Formula, Symmetry, System, Method, Remark, Result
Rb2P2S6, Immm, -, r²SCAN+rVV10, -, ρ_calc 2.65 g cm⁻³; formation energy ΔE_cp relative to the most competing phases -69 meV per atom; atomisation energy per atom 3.54 eV per atom
Ba2MgGe2, P4/mbm, -, r2SCAN, -, formation energy from the elements -0.48 eV per atom
BrCTh, C2/m, -, r²SCAN+rVV10, -, formation energy from the elements -1.25 eV per atom
LiNSr, P4/nmm, -, r²SCAN+rVV10, -, ρ_calc 4.34 g cm⁻³; atomisation energy per atom 3.35 eV per atom
Cl2Yb, Pnnm, temperature: 300, "Boltzmann equation in PET-OMat, on a structure that the potential relaxed and DFT didn't", -, "mean lattice thermal conductivity κ_L at 300 K (BTE, machine learning potential) 1.39 W/(m K); κ_L along the highest-κ_L direction (BTE, MLIP, 300 K) 1.89 W/(m K); κ_L along the lowest-κ direction at 300 K (MLIP, BTE) 1.03 W/(m K); ratio of largest to smallest principal lattice thermal conductivity at 300 K from the phonon Boltzmann equation with a machine-learnt potential 1.83; mean phonon thermal conductivity κ_ph at 300 K for isotopically pure material (Boltzmann transport, machine-learned force field) 1.40 W/(m K); MLIP-predicted mean relative line width of the phonon modes at 300 K from the Peierls-Boltzmann equation 5.6 %"
Ba3H12Na4Sr, Pm, -, r2SCAN, -, optical dielectric constant 3.59; lowest Γ-point optical vibrational wavenumber 56 cm^-1; maximum zone-center phonon frequency with LO-TO splitting 1055 cm^-1; mean polar phonon frequency 226 cm^-1
BBr4Na, I-42m, -, r²SCAN+rVV10, -, net magnetic moment μ 0.00 Bohr magnetons per atom
BaRh2Si2, I4/mmm, -, r2SCAN, -, ρ_calc 6.43 g cm⁻³; formation energy ΔE_cp relative to the most competing phases 20 meV per atom; atomisation energy per atom 5.39 eV per atom; density of states at the Fermi level 0.23 per eV per atom
CaNiO2, Fd-3m, -, r²SCAN+U, -, net magnetic moment μ 0.50 Bohr magnetons per atom
CGaMnMo, P63mc, -, r2SCAN, -, rms Fermi velocity 3.07 10⁵ m/s
AlNaSSe, Pna21, -, G0W0 with the Wannier-Mott model (from r²SCAN), "estimated for the indirect exciton, with the direct one at 5.02 eV, and with the binding by the Wannier-Mott model", computed G0W0+BSE optical gap 4.84 eV
AgAlTe2, P-4m2, "temperature: 300, carriers: holes, doping: 19", r2SCAN, -, clamped-ion permittivity ε_∞ used for AMSET transport calculations 7.6